First-principles data

Experiment gives HfO2 (phase not stated) a formation enthalpy of -1118 kJ/mol (298 K). When rutile hafnium oxide is calculated with r²SCAN+rVV10, the formation energy per atom is -3.81 eV per atom.
We ran r²SCAN+U on Ti4F9 in Pm-3m, no. 221 and found that its formation energy per atom is -3.27 eV per atom.